{"formula": "RhS2Br12", "sg": "#166", "xc": "r²SCAN+rVV10", "reflectivity for light of wavelength 450 nm [%]": 34, "reflectivity for light of wavelength 550 nm [%]": 33, "reflectivity for light of wavelength 633 nm [%]": 26, "reflectivity for light of wavelength 650 nm [%]": 25}
{"formula": "SnPd5Mg2Si2", "sg": "#127", "xc": "r2SCAN", "average Bader volume of Mg [Å^3]": 6.2, "average Bader volume of Pd [Å^3]": 21.0, "average Bader volume of Sn [Å^3]": 18.9, "average Bader volume of Si [Å^3]": 13.4}
{"formula": "AuPtCa", "sg": "#74", "xc": "r2SCAN", "ε′(633 nm)": -8.1, "imaginary part of the dielectric function at 633 nm": 17}
{"formula": "PtCs2ICl3", "sg": "#38", "xc": "r²SCAN+rVV10", "electron DOS effective mass [m₀]": 1.5, "effective density of states for electrons at T = 300 K [cm⁻³]": 4.4e+19, "E_CB2 − E_CB1 [eV]": 2.66, "effective mass of a hole (m*_h) [m₀]": 4.7, "m_dh* [m₀]": 5.6, "N_V (300 K) [cm⁻³]": 3.4e+20}
{"formula": "In3Rh4La2", "sg": "#64", "xc": "r2SCAN", "free-carrier plasma frequency [eV]": 2.14, "r.m.s. Fermi speed [×10⁵ m/s]": 3.00, "ρλ [×10⁻¹⁶ Ω m²]": 35.0, "ħω_p,min [eV]": 1.98, "largest intraband plasma frequency [eV]": 2.39, "ρ × λ (best axis) [×10⁻¹⁶ Ω m²]": 30.1}
{"formula": "LaNi2Si", "sg": "P63/mmc", "xc": "r2SCAN", "La 5d contribution to N(E_F) in states per eV per La atom": 0.70, "La 4f contribution to N(E_F) in states per eV per La atom": 0.062, "Ni 3d contribution to N(E_F) in states per eV per Ni atom": 0.47, "Si 3p contribution to N(E_F) in states per eV per Si atom": 0.34}
{"formula": "niobium pentafluoride", "sg": "#12", "xc": "r²SCAN+rVV10", "hole effective mass along a direction 18° from [10−1] [m₀]": 22, "hole effective mass along a direction 17° from [101] [m₀]": 36}
{"formula": "CoS6F2", "sg": "#2", "xc": "r²SCAN+rVV10", "m_e* at 20° from b [m₀]": 8.4, "electron effective mass in a direction tilted 10 degrees from the perpendicular to the ab plane [m₀]": 37}
{"formula": "Sc2Rh3Al", "sg": "Cmmm", "xc": "r2SCAN", "average Bader volume of Sc [Å^3]": 9.6, "average Bader volume of Rh [Å^3]": 21.9, "average Bader volume of Al [Å^3]": 7.2}
{"formula": "Pb2CsF7", "sg": "#65", "xc": "r2SCAN", "⟨q_Bader⟩(Cs) [e]": 0.94, "⟨q_Bader⟩(Pb) [e]": 2.04, "⟨q_Bader⟩(F) [e]": -0.72}
{"formula": "Sn4Ti3Zr2", "sg": "#14", "xc": "r2SCAN", "⟨q_Bader⟩(Zr) [e]": 1.26, "⟨q_Bader⟩(Ti) [e]": 1.09, "⟨q_Bader⟩(Sn) [e]": -1.45}
{"formula": "CaMgSn", "sg": "P-62m", "xc": "HSE06", "calculated band-gap energy [eV]": 0.14}
{"formula": "Ba4As2S", "sg": "#122", "xc": "r²SCAN+rVV10 shifted to the HSE06 gap", "calculated E_onset − E_g [eV]": 0.05, "direct-transition absorption onset at α = 10 × 10⁴ cm⁻¹ [eV]": 2.34, "direct-transition absorption coefficient α(589 nm) [per μm]": 4.1, "ideal solar cell efficiency for a 0.5 μm thick absorber with direct absorption only [%]": 25.2}
{"formula": "AlV12Ge3", "sg": "#47", "xc": "r2SCAN", "magnetic moment [μ_B/atom]": 0.00}
{"formula": "Rb2CsSb2Br9", "sg": "#164", "xc": "r²SCAN with spin–orbit coupling", "SOC-induced valence-band spin splitting [meV]": 0.00, "spin-splitting parameter α of the valence band [eV Å]": 0.00, "CB spin splitting [meV]": 0.00, "conduction band spin splitting parameter α_c [eV Å]": 0.00}
{"formula": "Cu2RuY3", "sg": "#123", "xc": "r2SCAN", "ħω_p (intraband, unscreened) [eV]": 4.69, "lowest-energy plasmon [eV]": 11.92, "−ε′/ε″ (633 nm)": 0.13, "solar absorptivity of the opaque material [%]": 42, "VLT (10 nm film) [%]": 32, "hyperbolic spectral bandwidth Δ(ħω) [eV]": 0.00}